Simulation summary

At the SevenNet-0 (machine-learned potential) level, HfSn2SiO8 [Pmmn] shows an arithmetic mean of the Voigt and Reuss shear moduli of 102.4 GPa, an isotropic Young's modulus in the Voigt–Reuss–Hill (VRH) scheme of 263.1 GPa, a largest normal-mode wavenumber at the simulation cell's Brillouin-zone center of 798.6 cm-1, a ν (Hill average) of 0.284, an aggregate compressional wave velocity VP of 6.989 km s⁻¹ and a polycrystalline shear wave velocity of 3.836 km s⁻¹.